{"compound": "Hf4S3Se4Te", "space_group": "P3m1", "system": "Lu substituting for Hf (site 2 of 4), 1 in 12", "method": "r²SCAN+D3(BJ)", "substitutional energy [eV]": 0.03}
{"compound": "ZnBi2O6", "space_group": "P-31m", "system": "neutral Zn-on-Bi antisite, 27-atom cell, from the pure elements", "method": "HSE06", "remark": "doubtful: it includes the strain energy of another functional's geometry", "E_form [eV]": 5.54}
{"compound": "Al2TeSe4", "space_group": "I4/m, tetragonal", "method": "LDA", "hole eff. mass (directional harmonic avg.) [m_e]": 0.837, "arithmetic mean of the Voigt and Reuss shear moduli [GPa]": 24.59, "Hill Young's modulus E_H [GPa]": 57.63, "stiffness matrix element C11 [GPa]": 60.49, "stiffness matrix element C12 [GPa]": -0.28, "stiffness matrix element C13 [GPa]": 14.78}
{"compound": "Co2Mn3O8", "space_group": "C2/m, monoclinic", "system": "Mn_{Co}^× defect, simulation box of 26 atoms", "method": "HLE16", "total spin magnetic moment of the cell [μB]": 4, "largest local spin magnetic moment μ_spin [μB]": 4.593}
{"compound": "(110) Ir2PdGa3 surface", "space_group": "P4/mmm, tetragonal", "system": "4.1 Å slab", "method": "v2-sregTM", "work function φ [eV]": 4.98}
{"compound": "BaAg2SnSe3Te", "space_group": "P1", "system": "Fe substituting for Sn, 1 in 4", "method": "PET-OMat-S (machine-learned potential)", "substitutional energy [eV]": 1.18}
{"compound": "PdSbF6", "space_group": "Fm-3m, cubic", "method": "r2SCAN", "density of states within about 0.4 eV of the Fermi energy [states/eV per atom]": 0.482}
{"compound": "(100) LaAgOSe surface", "space_group": "P4/nmm, tetragonal", "system": "4.1 Å slab", "method": "MACE-MPA-0 (machine-learned potential)", "surface energy per unit area [J m⁻²]": 0.60}
{"compound": "YNiCuZn", "space_group": "R3m, rhombohedral", "system": "Y_{Cu}^× defect, simulation box of 32 atoms", "method": "PBEsol", "density of states within about 0.4 eV of the Fermi energy [states/eV per atom]": 0.625}
{"compound": "Mg2InSbN4", "space_group": "Pmn2_1, orthorhombic", "system": "Bi_{Sb} defect, 1 in every 4 substituted", "method": "MS1", "remark": "doubtful: it includes the strain energy of another functional's geometry", "substitutional energy [eV]": 1.92}
{"compound": "(110) Ba8Pt3Pd2 surface", "space_group": "C2/m, monoclinic", "system": "15.3 Å slab", "method": "r2SCAN", "surface energy per unit area [J m⁻²]": 0.45}
{"compound": "TaRuCo2", "space_group": "I4/mmm, tetragonal", "method": "HSE06", "calculated band gap [eV]": 0.00}
{"compound": "(001) MgRh4Ge6 surface", "space_group": "I-42m, tetragonal", "system": "13.6 Å slab", "method": "r2SCAN", "work function φ [eV]": 5.08}
{"compound": "Ru2Co3", "system": "(001) film, about 13 Å thick ({110} on the underlying cubic axes)", "method": "PBEsol", "magnetic moment [μ_B/atom]": 0.77}
{"compound": "(110) TiNiGe half-Heusler surface", "system": "5.9 Å slab", "method": "r²SCAN+rVV10", "work function φ [eV]": 4.34}
{"compound": "YAsTe", "space_group": "P4/nmm, tetragonal", "system": "As_{Te}^× defect, simulation box of 48 atoms", "method": "r2SCAN", "maximum atomic displacement in the host lattice [Å]": 0.198}
{"compound": "Ti4AlSiC2", "space_group": "P-6m2", "system": "Ta substituting for Ti (site 1 of 2), 1 in 16", "method": "r2SCAN", "density of states within about 0.4 eV of the Fermi energy [states/eV per atom]": 0.376}
{"compound": "Li2SnGeS4", "space_group": "Cm, monoclinic", "method": "r²SCAN+SOC", "calculated width of the largest electronic gap close to E_F [eV]": 2.193, "calculated energy of the lowest unoccupied state relative to the highest occupied state [eV]": 2.193}
{"compound": "ZnCdIn2Ga2Se4Te4", "space_group": "C2, monoclinic", "method": "optB88-vdW", "remark": "doubtful: it includes the strain energy of another functional's geometry", "enthalpy of mixing ΔH_mix from the C2 end members CdInGaSe2Te2 and ZnInGaSe2Te2 [meV per atom]": 2.116}
{"compound": "(001) silver iron oxide surface", "space_group": "C2/c, monoclinic", "system": "7.4 Å slab", "method": "PBEsol", "average nearest-neighbor distance [Å]": 1.924, "film thickness measured between the outermost atomic centers [Å]": 5.903, "shortest interatomic distance [Å]": 1.828}
{"compound": "Sc4IrAl3", "space_group": "Pmmm, orthorhombic", "system": "Ir_{Sc}^× defect (next to 4 Al, 4 Ir and 6 Sc), simulation box of 32 atoms", "method": "r2SCAN", "average nearest-neighbor outward relaxation at the defect site [Å]": -0.059, "maximum atomic displacement in the host lattice [Å]": 0.201}
{"compound": "K2Na2SSe", "space_group": "P4mm", "system": "As substituting for S, 1 in 4", "method": "HSE06", "remark": "doubtful: differences from other cells or methods may come from unequal k-meshes, smearings or other settings", "largest local spin magnetic moment μ_spin [μB]": 0.359}
{"compound": "AlB2-type MgB2", "space_group": "P6/mmm", "system": "Zr substituting for Mg, 6.25% Zr", "method": "r2SCAN", "density of states within about 0.4 eV of the Fermi energy [states/eV per atom]": 0.198}
{"compound": "LiZnCl3", "space_group": "Cmc2_1, orthorhombic", "system": "2D sheet, 3-layer", "method": "r²SCAN+D3(BJ)", "cleaving energy [J m⁻²]": 0.21}
{"compound": "Ga3AlTeSe3", "space_group": "P3m1", "system": "neutral Se vacancy (site 1 of 6), 64-atom cell, from the pure elements", "method": "HSE06+D3(BJ)", "remark": "doubtful: it includes the strain energy of another functional's geometry", "E_form [eV]": 3.02}
{"compound": "β-tellurium(I) iodide", "system": "2D sheet, 2-layer", "method": "HSE06+D3(BJ)", "VBM depth below vacuum [eV]": 6.35}
{"compound": "(010) Ga3Al2PAs4 surface", "space_group": "Cm, monoclinic", "system": "6.0 Å slab", "method": "WC", "remark": "doubtful: it includes the strain energy of another functional's geometry", "surface energy per unit area [J m⁻²]": 0.85}
{"compound": "In3Ga4P6As", "space_group": "Cm, monoclinic", "system": "V_{In}^× defect (site 3 of 3), simulation box of 28 atoms", "method": "N12", "remark": "doubtful: the moment doesn't fit the electron count, so bands are partly filled on this k-mesh", "total spin magnetic moment of the cell [μB]": 1.822, "largest local spin magnetic moment μ_spin [μB]": 0.292}
{"compound": "TaGaOCl4", "space_group": "C2, monoclinic", "system": "2D sheet, 1L nanosheet", "method": "HSE06", "calculated direct band gap [eV]": 3.191, "hole eff. mass (directional harmonic avg.) [m_e]": 0.679}
{"compound": "Sr4RuFe3O12", "space_group": "P4/mmm", "system": "neutral O interstitial, 40-atom cell", "method": "r2SCAN", "maximum atomic displacement in the host lattice [Å]": 0.584}
{"compound": "Sr3SeS2", "space_group": "P-3m1, trigonal", "method": "PBEsol", "remark": "doubtful: it relaxed to a cell whose proportions differ from the given one's by over 8%", "average electron effective mass [m_e]": 0.39}
{"compound": "Cr6AlP", "space_group": "Pm-3, cubic", "system": "Fe_{Cr} defect, 1 in every 24 substituted", "method": "PBEsol", "substitutional energy [eV]": 0.38}